O on the N site (O_{N}) in Hf4InGaN2 (P-6m2) (1 out of 8) was studied in DFT-HSE06 (remark: doubtful), where its substitution energy E_sub equals -0.5 eV.
Within PET-OMAD-S (machine-learned potential), Zn substituting for Sn (site 1 of 2) in Au4Ag5InSn2 (P3m1) (1 in 8) is found to have a substitution energy E_sub of -0.6 eV.